When Ti2ThO6 in C2/m (+1% uniaxial strain along [001]) is calculated with r2SCAN (remark: doubtful), the electron effective mass is 1.91 m₀.

We ran LDA on InGaPAs in R3m and found that its volume per atom is 23.8 Å³ per atom.

When MgS in P6_3mc is calculated with HSE06, the calculated E_gap is 4.56 eV.

When TiCdH3F3 in Pmmm (+2.4% uniaxial strain along [010], other dimensions held) is calculated with PBEsol, the magnetic moment is 0.05 Bohr magnetons per atom.

When AuCu5Sn6 in P-3m1 (-3% biaxial strain in the (10-10) plane) is calculated with PBEsol, the calculated E_gap is 0.00 eV.

When Fe2Pt3 in I4/mmm is calculated with WC, the electronic density of states near the Fermi level (within about 0.2 eV) is 0.691 states/eV per atom and the largest on-site spin moment is 2.968 μ_B.

We ran MACE-MPA-0 (machine-learned potential) on Mo2Ta3C5 in Immm (+1% biaxial strain in the (100) plane) and found that its strain energy is 4.397 meV per atom and its avg. in-plane stress (+ = tension) is 6.330 GPa.

We ran LDA on In3BiO6 in R3 (-1% biaxial strain in the (0001) plane) and found that its hole effective mass (harmonic mean over directions) is 2.173 m₀, its strain energy is 2.538 meV per atom and its avg. in-plane stress (+ = tension) is -2.955 GPa.

When a sheet of Mo2WS6 is calculated with RPBE+SOC, the CBM depth below vacuum is 4.20 eV.

We ran HSE06@PBE on a sheet of CdBiSe2Cl and found that its E_vac − E_VBM is 6.16 eV.

We ran HSE06@PBE on ZnSnS2 in P-6m2 (at 1.5 GPa) and found that its calculated lowest direct bandgap is 0.825 eV.

We ran CHGNet 0.3.0 (machine-learned potential) on Nb3ZrC4 in R-3m (-1% biaxial strain in the (0001) plane) and found that its volume per atom is 11.7 Å³ per atom.

We ran PW91 on CuNiCo2 in Pmm2 and found that its electronic density of states near the Fermi level (within about 0.2 eV) is 1.008 states/eV per atom, its mean magnitude of the group velocity on the Fermi surface is 2.686 10⁵ m/s, its near-EF spin polarization is -68.97 % and its largest on-site spin moment is 1.656 μ_B.

When WSnO5 in I4mm is calculated with PBEsol, the calculated lowest direct bandgap is 2.289 eV.

We ran r2SCAN on InMn3Ti3P in Amm2 (on the lattice of Ti3Mn3InAs) (remark: doubtful) and found that its magnetic moment is 0.74 Bohr magnetons per atom.

We ran PET-OMat-S (machine-learned potential) on AlAgTe2 in P-3m1 (-1.5% biaxial strain in the (0001) plane) and found that its lowest zone-center optical phonon frequency (negative if imaginary) is 48.04 cm^-1.